Crystal, Symmetry, Method, Remark, Energy relative to the composition-weighted average of ZnS and ZnTe in their F-43m forms [meV per atom]
ordered ZnTe0.5S0.5, P-4m2, WC, doubtful: it includes the strain energy of another functional's geometry, 63.09